DFT results

With vdW-DF-cx, we obtain for the (010) surface of Si2N2O in Cmc21 (11.1 Å film) an electron affinity of 3.67 eV.
With DFT-PBEsol, we obtain for the (110) surface of In1 K1 S2 in I-42d, #122 (thickness t = 10.1 Å) an electron affinity of 3.16 eV.
With DFT-PBEsol, we obtain for In_Ge (site 1 of 7) in Ge7 Pb1 in P3m1, #156 (on 1 of 28 sublattice sites) a lattice parameter a of 4.114 angstrom, a unit-cell parameter c of 13.72 angstrom, a mean dopant–neighbour distance over the 4 closest atoms of 2.576 angstrom and a per-atom volume change ΔV/V0 of 1.187 %.
With DFT-PBEsol, we obtain for Al_Ti in Ni2 O4 Ti1 in Fd-3m, #227 (dopant: Al, 12.5%) a largest local magnetic moment (spin contribution) of 1.461 μ_B.
As measured, bulk PbS (rocksalt, Fm-3m) has a smallest direct gap of 0.41 eV (300 K). Calculations on the (110) surface of galena (PbS) in Fm-3m, #225 (thickness t = 10.6 Å) with rSCAN yield a calculated minimum direct band gap of 0.286 eV.
In the lab, bulk Hf1 O4 Si1 (amorphous) shows a band gap of 6.0 eV. With DFT-PBE, we obtain for the (110) surface of Hf1 O4 Si1 in F-43m, #216 (thickness t = 11.7 Å) a calculated energy gap of 0.78 eV.
With DFT (LDA), we obtain for a sheet of PtNiS2 in R3m (2 layers) a cleavage energy of 0.47 J/m2.
With DFT-PBEsol, we obtain for As_S (site 2 of 2) in S2 Se1 Zn3 in P3m1, #156 (on 1 of 8 sublattice sites) (remark: doubtful: the moment doesn't fit the electron count, so bands are partly filled on this k-mesh) a net magnetic moment of the simulation cell (spin only) of 0.555 μ_B and a largest local magnetic moment (spin contribution) of 0.099 μ_B.